| crystal | space group | case | functional | remark | result |
|---|---|---|---|---|---|
| SiO2/GaN stack with interfaces on the polar GaN faces | - | Ga atom (bonded to 1 H at 1.54 Å and 3 N at 1.96 to 2.01 Å; bonded to the added H; 0.6 Å into the GaN from the interface at the Ga face (0001) of GaN) at an O vacancy with added H (charge -1; 0.9 Å into the amorphous SiO2 from the interface at the Ga face (0001) of GaN) in a stack | PBEsol ΔSCF on HSE06 geometries | atoms' shifts narrowly missed their lab check; one small model of the interface; atoms move off their sites | Ga 2p BE shift vs. the same atom without the defect -1.50 eV; initial-state component of the Ga 2p CLS vs. the same atom in the defect-free cell -1.35 eV; final-state contribution to the Ga 2p core-level shift relative to the same atom without the defect -0.15 eV |
| pseudomorphic Al0.25Ga0.75N on GaN(0001) | - | Ga atom (bonded to 3 N at 1.95 to 2.00 Å; 1.9 Å from the defect's centre; 4.1 Å into the GaN from the interface at the N face (000-1) of GaN) at an N vacancy (charge 0; spin moment 1 μB; 3.6 Å into the GaN from the interface at the N face (000-1) of GaN) in a stack | r2SCAN ΔSCF on HSE06 geometries | atoms' shifts narrowly missed their lab check; one small model of the interface; the alloy is an ordered stand-in; the mean of any spin-split line; includes a move of the unpaired electrons, which photoemission may not show | Ga 2p BE shift vs. the same atom without the defect -0.23 eV |
| amorphous indium gallium zinc oxide with an atomic ratio of In:Ga:Zn = 3:2:1 | - | Ga atom (neighbours O at 1.80, 1.88 and 2.01 Å; H at 1.57 Å; nearest metal In at 3.18 Å; 1.57 Å from the defect) at an O vacancy holding one H (charge -1; as H on metal; the missing O was bonded to 1 In, 1 Ga and 2 Zn; nearest metals Ga at 1.8 Å, Zn at 2.1 Å, In at 2.4 Å, Zn at 2.7 Å and Ga at 3.2 Å) | r2SCAN ΔSCF | not checked against measurements; a learned potential made the glass; it may ionize in a larger cell; metals trap two of the electrons, and in HSE06 such forms are almost never as stable as charge +1; without the cell's charged background, about 0.2 eV higher per unit of positive charge | Ga 2p BE shift vs. mean Ga BE of the defect-free film 0.30 eV |
| In-Ga-O in the amorphous phase (In:Ga at. ratio 1:2) | - | Ga atom (neighbours O at 1.84, 1.86, 2.08 and 2.18 Å; H at 1.54 Å; nearest metal Ga at 3.08 Å; 1.54 Å from the defect) at an O vacancy with two H 3.5 and 4.1 Å away (charge 0; as two H on metals; the missing O was bonded to 1 In and 2 Ga; the metals nearest to the vacant site are Ga at 2.0 Å, In at 2.0 Å, Ga at 2.3 Å, In at 3.0 Å and In at 3.5 Å) | HSE06 ΔSCF on r2SCAN geometries | not checked against measurements; a learned potential made the glass | Ga 2p BE shift vs. mean Ga BE of the defect-free film -0.18 eV |
| glassy Ga2O3 | - | Ga atom (with a share of the trapped electrons; neighbours O at 1.88, 1.89 and 1.93 Å; nearest metal Ga at 2.45 Å; 5.11 Å from the defect) at interstitial H (charge -1; as a hydroxyl; nearest metals Ga at 2.3 Å, Ga at 2.5 Å, Ga at 2.7 Å, Ga at 2.8 Å and Ga at 3.0 Å) | HSE06 ΔSCF on r2SCAN geometries | not checked against measurements; a learned potential made the glass; metals trap two of the electrons; includes a lasting rearrangement of the glass; without the cell's charged background, about 0.2 eV higher per unit of positive charge | Ga 2p BE shift vs. mean Ga BE of the defect-free film -0.61 eV |
| In-Ga-O in the amorphous phase (In:Ga at. ratio 2:1) | - | Ga atom (with a share of the trapped electrons; neighbours O at 1.89, 1.91, 2.08 and 2.08 Å; nearest metal In at 2.66 Å; 1.85 Å from the defect) at an O vacancy (charge 0; the missing O was bonded to 1 In and 2 Ga; nearest metals In at 1.8 Å, Ga at 1.8 Å, Ga at 2.7 Å, Ga at 3.0 Å and In at 3.6 Å) | LAK ΔSCF on r2SCAN geometries | not checked against measurements; a learned potential made the glass; the structure isn't a minimum in HSE06; it may ionize in a larger cell | Ga 2p BE shift vs. mean Ga BE of the defect-free film -0.65 eV |
| zinc-blende gallium monoarsenide | No. 216 | Be-N pair (Be(Ga)–N(As)), charge -1, atom: Ga with 1 N at 2.06 Å and 3 As at 2.51 to 2.53 Å, 2.1 Å from the defect | HSE06 ΔSCF on r2SCAN geometries | such values missed their lab check, which had only other elements; one k-point can split like atoms by about 0.3 eV | Ga 2p core-level binding energy shift from the defect-free crystal 0.10 eV |
| In-Ga-O in the amorphous phase (In:Ga at. ratio 1:5) | - | Ga atom (neighbours O at 1.91, 1.96, 1.98 and 2.05 Å; H at 1.58 Å; nearest metal Ga at 2.91 Å; 1.58 Å from the defect) at an O vacancy with one H 2.2 Å away (charge -1; as H on metal; the missing O was bonded to 3 Ga; the metals nearest to the vacant site are Ga at 1.5 Å, Ga at 1.6 Å, Ga at 2.2 Å, In at 3.2 Å and Ga at 3.4 Å) | LAK ΔSCF on r2SCAN geometries | not checked against measurements; a learned potential made the glass; metals trap two of the electrons, and in HSE06 such forms are almost never as stable as charge +1; without the cell's charged background, about 0.2 eV higher per unit of positive charge | Ga 2p BE shift vs. mean Ga BE of the defect-free film -0.26 eV |
| amorphous Al2O3 on β-Ga2O3(-201) | - | Ga atom (bonded to 1 H at 1.57 Å and 3 O at 1.88 to 1.93 Å; bonded to the added H; 0.2 Å into the β-Ga2O3 from the interface) at interstitial H (charge -1; 1.1 Å into the amorphous Al2O3 from the interface) in a stack | HSE06 ΔSCF | atoms' shifts narrowly missed their lab check; one small model of the interface; the glass has partly ordered | total Ga 2p core-level shift referenced to the mean line of defect-free β-Ga2O3 -1.05 eV |
| Si3N4/GaN stack with interfaces on the polar GaN faces | - | Ga atom (bonded to 1 H at 1.80 Å and 4 N at 1.98 to 2.03 Å; bonded to the added H; 4.0 Å into the GaN from the interface at the N face (000-1) of GaN) at interstitial H (charge -1; 4.7 Å into the GaN from the interface at the N face (000-1) of GaN) in a stack | HSE06 ΔSCF | atoms' shifts narrowly missed their lab check; one small model of the interface | Ga 2p BE shift vs. the same atom without the defect -0.73 eV |
| Ga-Zn-O in the amorphous phase (Ga:Zn at. ratio 1:1) | - | Ga atom (with a share of the trapped electrons; neighbours O at 1.87, 1.89 and 1.90 Å; nearest metal Ga at 2.54 Å; 1.51 Å from the defect) at an O vacancy (charge 0; the missing O was bonded to 3 Ga; nearest metals Ga at 1.5 Å, Ga at 1.9 Å, Ga at 2.1 Å, Zn at 3.2 Å and Zn at 3.6 Å) | LAK ΔSCF on r2SCAN geometries | not checked against measurements; a learned potential made the glass; includes a lasting rearrangement of the glass | Ga 2p BE shift vs. mean Ga BE of the defect-free film -0.60 eV |
| Ga-Zn-O in the amorphous phase (Ga:Zn at. ratio 2:1) | - | Ga atom (neighbours O at 1.86, 1.90 and 1.90 Å; H at 1.55 Å; nearest metal Ga at 2.77 Å; 1.55 Å from the defect) at interstitial H (charge -1; as H on metal; nearest metals Ga at 1.5 Å, Zn at 2.4 Å, Ga at 2.5 Å, Ga at 2.9 Å and Ga at 3.3 Å) | HSE06 ΔSCF on r2SCAN geometries | not checked against measurements; a learned potential made the glass; usually not the lowest form at this charge; without the cell's charged background, about 0.2 eV higher per unit of positive charge | Ga 2p BE shift vs. mean Ga BE of the defect-free film -0.10 eV |
| amorphous Al2O3 on amorphous In3GaZn2O8 | - | Ga atom (bonded to 4 O at 1.83 to 1.87 Å; 2.6 Å from the defect's centre; 6.1 Å into the amorphous In3GaZn2O8 from the interface) at an O vacancy (charge 0; 6.8 Å into the amorphous In3GaZn2O8 from the interface) in a stack | r2SCAN ΔSCF on HSE06 geometries | atoms' shifts narrowly missed their lab check; one small model of the interface; includes a wider rearrangement of the stack; atoms move off their sites | ΔE_B(Ga 2p) referenced to the average line position inside the a-In3GaZn2O8 layer without the defect -0.39 eV |
| amorphous indium gallium zinc oxide with an atomic ratio of In:Ga:Zn = 1:4:1 | - | Ga atom (with a share of the trapped electrons; neighbours O at 1.85, 1.87 and 1.97 Å; nearest metal Ga at 2.42 Å; 1.68 Å from the defect) at an O vacancy holding one H (charge -1; as H on metal; the missing O was bonded to 3 Ga; nearest metals Ga at 1.6 Å, Ga at 1.7 Å, Ga at 2.1 Å, Ga at 3.4 Å and Ga at 3.5 Å) | r2SCAN ΔSCF | not checked against measurements; a learned potential made the glass; metals trap two of the electrons, and in HSE06 such forms are almost never as stable as charge +1; without the cell's charged background, about 0.2 eV higher per unit of positive charge | Ga 2p BE shift vs. mean Ga BE of the defect-free film -0.71 eV |
| Ga-Zn-O in the amorphous phase (Ga:Zn at. ratio 5:1) | - | Ga atom (with a share of the trapped electrons; neighbours O at 1.87, 1.88 and 1.91 Å; nearest metal Ga at 2.43 Å; 2.99 Å from the defect) at interstitial H (charge -1; as a hydroxyl; nearest metals Ga at 2.4 Å, Ga at 2.5 Å, Ga at 2.8 Å, Ga at 3.0 Å and Ga at 3.2 Å) | r2SCAN ΔSCF | not checked against measurements; a learned potential made the glass; metals trap two of the electrons; includes a lasting rearrangement of the glass; without the cell's charged background, about 0.2 eV higher per unit of positive charge | Ga 2p BE shift vs. mean Ga BE of the defect-free film -1.10 eV |
| Al2O3/Ga-terminated GaAs(001) | - | Ga atom (bonded to 1 O at 1.86 Å, 1 Cl at 2.22 Å and 2 As at 2.41 to 2.42 Å; bonded to the added Cl; 0.8 Å into the GaAs from the interface) at a Ga dangling bond (backed by two As and one O) with added Cl (charge 0; 0.2 Å into the GaAs from the interface) in a stack | PBEsol ΔSCF on HSE06 geometries | atoms' shifts narrowly missed their lab check; one small model of the interface | Ga 2p CLS vs. the mean BE in the defect-free GaAs interior 0.41 eV; ΔE_init(Ga 2p) relative to the mean binding energy inside defect-free GaAs -0.07 eV; total Ga 2p BE shift minus its initial-state part (ref. mean line inside defect-free GaAs) 0.48 eV |